Calculated properties

HSE06@PBE run on ordered Sn0.2Si0.8C (space group P3m1, no. 156) finished: computed Eg (direct) = 3.198 eV
DFT (PBE) run on ilmenite NaSbO3 (space group R-3), +2.4% biaxial strain in the (0001) plane, other dimensions held (remark: without LO-TO splitting) finished: highest Γ-point phonon frequency = 599 cm^-1